an N vacancy near the interface of HfO2 on GaN(0001), 4.1 Å into the GaN from interface 1, the Ga face, (0001), of GaN against HfO2, at a site bonded to 4 Ga | HSE (remark: one site in one model; a metastable level; this method missed its lab check; includes rebonding) | vertical charge transition level above the GaN VBM (charge 0 → -1) 3.80 eV | relaxation energy after the vertical transition from charge 0 to -1 0.77 eV | vertical charge transition level above the GaN VBM (charge -1 → 0) 2.23 eV | relaxation energy after the vertical transition from charge -1 to 0 0.80 eV | mass-weighted distortion ΔQ (0/-1) 7.1 amu^½ Å